First-principles data

reaction Ir(hfac)* + O* → Ir* + CF3C(O)2CHC(CF3)O* on Ir(211), hfac: hexafluoroacetylacetonate / RPBE//rev-vdW-DF2 (remark: this method puts whole depositions too far uphill) / reaction energy (each species adsorbed separately): 1.15 eV
bare MgO(100), etch step SF4(g) → F (on 1 Mg) + SF3 (on 2 Mg and 1 O) (SF4 breaking its S-F bond), 1.41 nm² cell / r²SCAN+rVV10 (remark: not checked against measurements) / reaction energy (from the separated reactants to the product): -0.98 eV